Computed values

Compound, Space group, Case, Theory, Remark, Result
amorphous indium zinc oxide with an atomic In:Zn ratio of 2:1, -, "Zn atom (bonded to 4 O; 2.42 Å from the defect) at interstitial H (charge +1; as a hydroxyl; nearest metals Zn at 2.4 Å, In at 2.7 Å, In at 2.7 Å, Zn at 2.8 Å and In at 2.9 Å)", HSE06 on r2SCAN geometries, "such values missed their lab check; a learned potential made the glass; includes a lasting rearrangement of the glass; the sign means little, as η is near 1", C_Q(⁶⁷Zn) 21.3 MHz
gas-phase dissociation GaH2(NMe2)⁺ → GaH2 + NMe2⁺, -, -, ωB97M-V//ωB97X-D3(BJ), "not checked against measurements; a ground state's spin is unsure; the ion is taken intact, though it has a lower isomer", D(0 K) 4.36 eV
Σ3 (441)/(225) asymmetric tilt grain boundary about [1-10] in RuAl (CsCl structure), -, -, RPBE, not checked against measurements, grain boundary energy 1.396 J m⁻²
amorphous gallium zinc oxide with an atomic Ga:Zn ratio of 5:1, -, "O atom (bonded to 3 Ga; 3.52 Å from the defect) at an O vacancy holding two H (charge 0; as two H on metals; the missing O was bonded to 2 Ga and 2 Zn; nearest metals Zn at 1.8 Å, Ga at 2.0 Å, Ga at 2.1 Å, Zn at 2.3 Å and Ga at 3.3 Å)", r2SCAN meta-GGA, "such values missed their lab check; a learned potential made the glass; the sign means little, as η is near 1", nuclear quadrupole coupling constant C_Q of ¹⁷O -4.11 MHz; asymmetry parameter of the nuclear quadrupole interaction 0.96
YF3 bulk, Pnma, etch reaction YF3(s) + 3 C2H6(g) → Y(C2H5)3(g) + 3 HF(g), rev-vdW-DF2//r2SCAN+rVV10, only r2SCAN+rVV10 has a lab check's verdict, overall energy of reaction per atom etched 12.16 eV
the gas-phase dissociation BCl(NMe3) → BCl + NMe3, -, -, PBE0-D3(BJ)//ωB97X-D3(BJ), not checked against measurements, BDE(0 K) 0.62 eV
clean (111) surface of copper, -, "reaction [C6H6N]* + Hf(OtBu)4 → OtBu* + [C6H6N]Hf(OtBu)3 (Hf(OtBu)4 = tetrakis(tert-butoxo)hafnium) at a full inhibitor layer of aniline (bound by aniline → C6H6N* + ½ H2; 5.4 per nm²), 1.48 nm² supercell, gas pressure 10 Pa", transition-state theory on r2SCAN+rVV10, "not checked against measurements; a surface atom is drawn up, over an unknown barrier; an inhibitor lifts off the surface, over an unknown barrier; an unconfirmed saddle; with estimated vibrations", "Arrhenius activation energy of the surface reaction starting from the adsorbed state at 250 °C 2.50 eV; log10 of the prefactor of the reaction from the adsorbed state in s⁻¹ at 250 °C 11.6; common logarithm of the forward reaction rate coefficient (per second, from the adsorbed state) at 250 °C -12.5; log10 of the reverse rate constant in s⁻¹ at 250 °C 8.5; log10 of the fraction of impinging molecules that react at 250 °C -28.5"
HfF4(100), -, "reaction Hf(acnac)* + 3 F* → Hf vacancy + HfF3(acnac)(g) (acnac = 4-iminopent-2-en-2-olate) at a top Hf atom (originally bonded to 6 F), lateral cell area of 1.52 nm²", rev-vdW-DF2//r2SCAN+rVV10, not checked against measurements, energy to desorb the etch product 3.49 eV
low-density non-crystalline InGaZnO4 (mass density 4.75 g/cm³), -, "O atom (bonded to 2 In and 2 Zn; 3.35 Å from the defect) at interstitial H (charge -1; as a hydroxyl; nearest metals In at 2.5 Å, Zn at 2.5 Å, In at 2.8 Å, Ga at 2.9 Å and In at 3.0 Å)", LAK on r2SCAN geometries, "such values missed their lab check; a learned potential made the glass; metals trap two of the electrons, and in HSE06 such forms are almost never as stable as charge +1", nuclear quadrupole coupling constant C_Q of ¹⁷O -1.67 MHz
Ru substituting for Mo at the (112)[1-10] symmetric tilt grain boundary in C11b MoSi2, -, one solute atom per 0.82 nm², RPBE, not checked against measurements, "segregation energy at the most stable site, relative to a substitutional site in bulk MoSi2 (negative = favorable segregation) -0.39 eV"
WBr2 + O⁻ channel of DEA to gaseous WOBr2, -, -, ωB97M-V//ωB97X-D3(BJ), not checked against measurements; a ground state's spin is unsure, thermochemical threshold at 0 K 6.10 eV
gas-phase DEA reaction WCl2Br3 + e⁻ → WClBr3⁻ + Cl, -, -, PBE0-D3(BJ)//ωB97X-D3(BJ), not checked against measurements, thermochemical threshold at 0 K 0.49 eV